First-principles data

When SrPdSb in P63/mmc is calculated with GGA-PBEsol, the density of states within about 0.2 eV of the Fermi level is 0.830 states/eV per atom, the shear modulus (Hill average) is 25.30 GPa, the Young's modulus (Hill average) is 66.67 GPa, the elastic constant C11 is 127.5 GPa, the elastic constant C12 is 81.87 GPa and the elastic constant C13 is 31.63 GPa.

We ran r²SCAN on CaO6Sc2Zr in R-3 and found that its lowest optical phonon at the zone centre (negative if imaginary) is 159.2 cm⁻¹.

When Al2NiTi in Cmcm is calculated with GGA-PBEsol (remark: doubtful: the average over energy may be far from the value at the Fermi level itself, and can even change the other way), the density of states within about 0.2 eV of the Fermi level is 0.570 states/eV per atom.

We ran PBEsol+DMFT on Co2RuSn in Fm-3m and found that its largest lasting moment of a d shell in the paramagnet is 0.980 μB, its largest instantaneous moment of a d shell is 1.650 μB and its mass enhancement of the quasiparticles is 2.699.

We ran SevenNet-0+D3(BJ) (machine-learned potential) on HgKRbTe in F-43m and found that its shear modulus (Hill average) is 5.75 GPa, its Young's modulus (Hill average) is 15.64 GPa, its elastic constant C11 is 21.63 GPa, its elastic constant C12 is 16.99 GPa, its elastic constant C44 is 10.40 GPa and its Poisson's ratio (Hill average) is 0.359.

When LuIn2AuO6 in P-1 is calculated with HSE, the computed band gap is 3.28 eV.

We ran GGA-PBEsol on NbO (niobium(II) oxide) in Pm-3m (uniaxial [111] strain of +1%, laterally clamped) and found that its lowest optical phonon at the zone centre (negative if imaginary) is 157.8 cm⁻¹.

When Ti (titanium) in Pm-3n is calculated with r²SCAN, the net magnetic moment is 0.90 μB per atom.